{"compound": "h-BN", "space_group": "P63/mmc", "system": "B-B pair (B_N–B_N), at the measured lattice, charge -1, spin 1/2, about Cs symmetry, nucleus: B with 1 N at 1.38 Å and 2 B at 1.56 Å, 1.56 Å from the atom with the most spin", "method": "r²SCAN on HSE06 geometries", "CQ(¹¹B) [MHz]": -3.47, "Voronoi spin population of the atom [electrons]": 0.014}